At the r2SCAN level, Al2ZnS4 (space group I-4, no. 82) shows an electronic part of the relative permittivity at the r²SCAN level of 4.73.

According to learned potential, on a structure that it relaxed and DFT didn't, the (0001) surface plane of AlPtMn (space group P6_3/mmc, no. 194) (slab: large) has a ΔE_N* (MLFF energy and relaxation, not DFT-relaxed) of -0.04 eV, a ΔE_O* (MLFF energy and relaxation, not DFT-relaxed) of -0.70 eV and a ΔΔE_ads(N − O) with both relaxation and energies from a machine-learning interatomic potential and no DFT relaxation of 0.67 eV.

According to r2SCAN, without spin-orbit coupling, averaged at 300 K, over all directions, baddeleyite-type NbON has a direction-averaged hole mass of 1.47 mₑ.

According to r2SCAN, the (001) surface plane of MgK2F4 (space group I4/mmm, no. 139) has a valence band maximum below the vacuum level of 6.72 eV.

At the r2SCAN+rVV10, against HSE06's band edges level, the point defect H_i in CO2 (space group Pa-3, no. 205) shows a depth of the deepest CTL from the closest band edge of 3.87 eV, a donor ionisation energy (EC − ED) of 4.87 eV, an acceptor ionization energy of 5.35 eV and a H⁺ interstitial formation energy at the valence band edge of -1.22 eV.

According to r2SCAN, Ni7Ti3 (space group C2/m, no. 12) has a ρ of 7.81 g/cm3, a decomposition energy ΔEd (compound minus competing phases) of 47 meV atom⁻¹, an atomisation energy per atom of 5.07 eV per atom and a N(EF) of 0.55 per eV per atom.

At the r2SCAN+rVV10 level, Ta3Al (space group Cmcm) shows a ρ of 13.75 g/cm3, a decomposition energy ΔEd (compound minus competing phases) of 39 meV atom⁻¹, an atomisation energy per atom of 7.38 eV per atom and a N(EF) of 0.40 per eV per atom.

According to r2SCAN+U, Ruddlesden-Popper MnCa2O4 (space group I4_1/acd, no. 142) has a total magnetic moment per atom of 0.00 μB/atom.